Simulation summary

Calculations on monoclinic Hf2VWNi2Si6 (space group #8) with SevenNet-0 (machine-learned potential) (remark: doubtful: it relaxed to a cell whose proportions differ from the given one's by over 8%) yield a volume of 15 Å³/atom.
With rev-vdW-DF2, we obtain for triclinic TeBr (space group #2) (remark: doubtful: it relaxed to a cell whose proportions differ from the given one's by over 8%) a theoretical smallest direct gap of 0.827 eV.
With DFT-r2SCAN, we obtain for trigonal CdCu7O8 (space group #156) ((0001) plane strained biaxially by -0.5%) a theoretical band gap of 0.0 eV.
With DFT-r2SCAN, we obtain for tetragonal MgAg2F8 (space group #97) a volume of 13 Å³/atom.